Simulation summary

formula & symmetry & case & method & remark & result \\
\hline
PdRuTi₄ & P4/mmm & - & HSE06 & - & density of electronic states g(E) within roughly 0.2 eV on either side of the Fermi level 0.452 states/eV per atom \\
W₂TaHfGe₂ & P4mm & cell parameters taken from HfTaV₂Ge₂ & GGA-PBEsol & - & density of electronic states g(E) within roughly 0.2 eV on either side of the Fermi level 0.493 states/eV per atom; second-order elastic constant C11 320.7 GPa; second-order elastic constant C12 401.1 GPa; second-order elastic constant C13 152.8 GPa; second-order elastic constant C33 478.0 GPa; second-order elastic constant C44 88.03 GPa \\
Pt₄Cu₃Co & P4/mmm & cell parameters taken from CoCu₃Al₄ & N12 & - & density of electronic states g(E) within roughly 0.2 eV on either side of the Fermi level 0.887 states/eV per atom; spin polarisation near the Fermi level -45.67 %; highest spin moment of any atom 1.854 μ_B \\
PdMnFe₂ & Fm3̄m & P = 15 GPa & GGA-PBEsol & doubtful & density of electronic states g(E) within roughly 0.2 eV on either side of the Fermi level 1.740 states/eV per atom; spin polarisation near the Fermi level -16.17 % \\
CuAg₅O₂Te & P4/mmm & - & GGA-PBEsol & - & density of electronic states g(E) within roughly 0.2 eV on either side of the Fermi level 0.162 states/eV per atom \\
VMo₄N₄ & I4/m & - & SOGGA11 & - & density of electronic states g(E) within roughly 0.2 eV on either side of the Fermi level 0.481 states/eV per atom \\
Ni₂PtCo & P4/mmm & - & GGA-PBEsol & - & density of electronic states g(E) within roughly 0.2 eV on either side of the Fermi level 1.418 states/eV per atom; spin polarisation near the Fermi level -69.75 %; polycrystalline shear modulus in the Voigt-Reuss-Hill approximation 111.5 GPa; Hill-averaged Young's modulus 289.2 GPa; second-order elastic constant C11 337.1 GPa; second-order elastic constant C12 181.5 GPa \\
In₃AuCo₂Ni₄ & Pm & under biaxial strain of +1.5% in the (001) plane & LDA & - & density of electronic states g(E) within roughly 0.2 eV on either side of the Fermi level 1.213 states/eV per atom; spin polarisation near the Fermi level -53.94 %; highest spin moment of any atom 1.671 μ_B \\